Computed values

aqueous AlF2(H2O)-NHAl(OH)2(H2O) + F⁻ reaction (Al–N cleavage, AlN cluster model), 3 further explicit waters, etchant at 1 mol/L, a path on which the metal first binds the new group by ωB97M-V/SMD//B3LYP-D4 (remark: this method missed its lab check; the change with temperature is unreliable; the metal has fewer neighbors than in many solids, so may react far more easily than its film; the metal may hold too few waters; ωB97M-V's barriers on metals are below measured ones; forms with a further bridge, which can be much lower, were left out) => ΔG‡ at 80 °C (maximum rise in G from the reactants or any prior minimum) 49.3 kJ/mol, log10 of the Eyring rate constant per bond (s⁻¹) at 80 °C and 1 M etchant 5.6